Simulation summary

Cd₂PbSeTe₂ in Imm2, No. 44 by SevenNet-0 (machine-learned potential) → volume 37.5 Å³/atom